First-principles data

regular Si-Si bond near the SiO2/relaxed Si0.25Ge0.75(001) interface, 0.7 Å into the Si0.25Ge0.75 from interface 2, total charge 0, reaction: Si-Si + H2O → Si-OH + H-Si by DFT (r2SCAN) (remark: one path at one site in one model; the bonds that change differ from those named; not checked against measurements) => energy of the transition state with respect to the neutral site plus free H2O 1.75 eV, ΔE_FS vs. neutral site + H2O(g) 0.21 eV
a regular Si-O bond near the interface of orthorhombic HfO2(100) on amorphous SiO2, 0.6 Å into the amorphous SiO2 from interface 1, total charge 0, reaction: among the atoms of Si-O + H2O, a step that breaks Hf-O, Hf-O and O-H and forms Hf-O and O-H by hybrid DFT (HSE06) (remark: one path at one site in one model; a more direct path may be much lower; not checked against measurements) => energy of the transition state with respect to the neutral site plus free H2O 1.02 eV